DFT-PBEsol predicts that monoclinic antimony trioxide in No. 14 has a ρ of 6.006 g/cm^3, a mean nearest-neighbor separation of 2.029 angstrom, a lattice constant a of 5.532 angstrom, a b of 8.640 angstrom, a c of 7.361 angstrom and an angle β between the conventional lattice vectors a and c of 113.6 degrees. Experiment gives Sb2O3 (valentinite, orthorhombic, Pccn) a density of 5.8292 g/cm³ (X-ray).
r²SCAN+SOC gives neutral Ga$_{\mathrm{Pt}}$ (next to 2 Ga, 8 Pt and 2 Ti) in tetragonal GaPt$_6$Ti in No. 123 (32-atom host supercell, chemical potentials taken from the elemental phases) (remark: doubtful: it includes the strain energy of another functional's geometry) a formation energy E$_f$ of -0.34 eV.
DFT-r2SCAN gives a neutral In-on-Ti antisite in TiRuRhIn in F-43m (32-atom cell) a mean outward NN displacement Δr around the defect of 0.033 angstrom and a largest host-atom relaxation distance of 0.033 angstrom.
r²SCAN+SOC predicts that O substituting for N in La6In2N in Fm-3m (1 in 4) has a N(E) within ~0.4 eV of E$_F$ of 0.941 states/eV per atom.